Computed values

r2SCAN meta-GGA gives the (100) surface plane of Ca$_2$PbGe$_2$ [P4/mbm] a surface energy of 0.74 J/m2.